reaction of [TiO(C6H4O2)(OH)2]²⁻ with C6H6O2 in water to give [Ti(C6H4O2)2(OH)2]²⁻ and H2O, ligand, in any protonation state: catecholate
functional: r2SCAN-D4/SMD//B3LYP-D4 with no outer waters
remark: not checked against measurements, and ωB97M-V/SMD's mean absolute error on binding constants is 9.3 log units
log10 of the equilibrium constant at 25 °C: 11.7

the aqueous equilibrium [WO2(OH)2(H2O)2] + C7H6O3 ⇌ [WO(C7H4O3)(OH)2(H2O)] + 2 H2O, ligand, in any protonation state: salicylate
functional: DLPNO-CCSD(T)/CBS//B3LYP-D4 plus ωB97M-V/SMD solvation with no outer waters
remark: not checked against measurements, and ωB97M-V/SMD's mean absolute error on binding constants is 9.3 log units
log10 of the equilibrium constant at 25 °C: -0.8

the aqueous equilibrium [Sb(H2PO4)(OH)2(H2O)2] + H3PO4 ⇌ [Sb(H2PO4)2(OH)(H2O)] + 2 H2O, ligand, in any protonation state: phosphate
functional: PBE0-D3(BJ)/SMD//B3LYP-D4 with no outer waters
remark: not checked against measurements, and ωB97M-V/SMD's mean absolute error on binding constants is 9.3 log units
log10 of the equilibrium constant at 25 °C: 5.0

substitution step from [WO(OH)3(H2O)2] + H3PO4 to [WO(H2PO4)(OH)2(H2O)2] + H2O in water, ligand, in any protonation state: phosphate
functional: ωB97M-V/SMD//B3LYP-D4 with 12 explicit outer waters
remark: not checked against measurements, and ωB97M-V/SMD's mean absolute error on binding constants is 2.5 log units; a structure keeps a stray imaginary mode
log10 of the equilibrium constant at 25 °C: 3.4
standard Gibbs energy of reaction at 25 °C: -19.2 kJ/mol

aqueous conversion of Ru(OH)4(H2O)2, HSO4⁻ and H⁺ into RuO(SO4)(H2O)4 plus H2O, ligand, in any protonation state: sulfate
functional: ωB97M-V/C-PCM//B3LYP-D4 with no outer waters and a literature proton hydration energy
remark: not checked against measurements, and ωB97M-V/SMD's mean absolute error on binding constants is 9.3 log units
log10 of the equilibrium constant at 25 °C: 6.8

substitution step from [MoO2(C2O4)(H2O)2] + C2H2O4 to [MoO2(C2HO4)2(H2O)] + H2O in water, ligand, in any protonation state: oxalate
functional: ωB97M-V/C-PCM//B3LYP-D4 with no outer waters
remark: not checked against measurements, and ωB97M-V/SMD's mean absolute error on binding constants is 9.3 log units
log10 of the equilibrium constant at 25 °C: 0.0

substitution step from [CrO2(OH)2] + C2H5NO2 to [CrO3(C2H5NO2)] + H2O in water, ligand, in any protonation state: glycinate
functional: ωB97M-V/SMD//B3LYP-D4 with 12 explicit outer waters plus a DLPNO-CCSD(T) correction found without them
remark: not checked against measurements, and ωB97M-V/SMD's mean absolute error on binding constants is 2.5 log units; a large T1 diagnostic; a species often fell apart among outer waters
log10 of the equilibrium constant at 25 °C: 9.2

aqueous conversion of Pt(OH)4(H2O)2, NO3⁻ and H⁺ into Pt(NO3)(OH)3(H2O)2 plus H2O, ligand, in any protonation state: nitrate
functional: ωB97M-V/SMD//B3LYP-D4 with 12 explicit outer waters plus a DLPNO-CCSD(T) correction found without them
remark: not checked against measurements, and ωB97M-V/SMD's mean absolute error on binding constants is 2.5 log units
log10 of the equilibrium constant at 25 °C: 4.4

the aqueous equilibrium [MoO(OH)3(H2O)] + C2H4O2 ⇌ [MoO(C2H3O2)(OH)2(H2O)2], ligand, in any protonation state: acetate
functional: r2SCAN-D4/SMD//B3LYP-D4 with 12 explicit outer waters
remark: not checked against measurements, and ωB97M-V/SMD's mean absolute error on binding constants is 2.5 log units
log10 of the equilibrium constant at 25 °C: 2.1

uptake of one C6H8O7 molecule by [WO(OH)3(H2O)2](aq) to produce [WO(C6H6O7)(OH)(H2O)](aq) with loss of 3 H2O, ligand, in any protonation state: citrate
functional: LC-ωPBE-D3(BJ)/SMD//B3LYP-D4 with no outer waters
remark: not checked against measurements, and ωB97M-V/SMD's mean absolute error on binding constants is 9.3 log units
log10 of the equilibrium constant at 25 °C: 9.9

reaction of [Ta(HPO4)(OH)4(H2O)]⁻ with H3PO4 in water to give [Ta(HPO4)(H2PO4)(OH)3]⁻ and 2 H2O, ligand, in any protonation state: phosphate
functional: r2SCAN-D4/SMD//B3LYP-D4 with no outer waters
remark: not checked against measurements, and ωB97M-V/SMD's mean absolute error on binding constants is 9.3 log units
log10 of the equilibrium constant at 25 °C: 7.5

substitution step from [Zr(OH)4(H2O)2] + C6H6O to [Zr(C6H5O)(OH)3(H2O)2] + H2O in water, ligand, in any protonation state: phenolate
functional: LC-ωPBE-D3(BJ)/SMD//B3LYP-D4 with no outer waters
remark: not checked against measurements, and ωB97M-V/SMD's mean absolute error on binding constants is 9.3 log units
log10 of the equilibrium constant at 25 °C: 2.4